First-principles data

gaseous VCp2, name: bis(cyclopentadienyl)vanadium by ωB97X-D3(BJ) → V-C distance (center to ligand) 2.270 Å, Cp-V-Cp angle 180 degrees
gaseous V(iPr)Cl3 by PBE0-D3(BJ) → V-C distance (centre to ligand) 1.973 Å, shortest V-Cl distance (centre to ligand) 2.140 Å, longest V-Cl distance (centre to ligand) 2.157 Å, intrinsic atomic orbital charge on the central V 1.19 e, Bader charge on the central V 1.78 e
gaseous VPh4 by PBE0-D3(BJ) → V-C distance (centre to ligand) 2.004 Å, intrinsic atomic orbital charge on the central V 1.23 e, Bader charge on the central V 1.74 e
gaseous VMe2, name: dimethylvanadium by ωB97X-D3(BJ) → V-C distance (center to ligand) 2.080 Å, C-V-C angle 125 degrees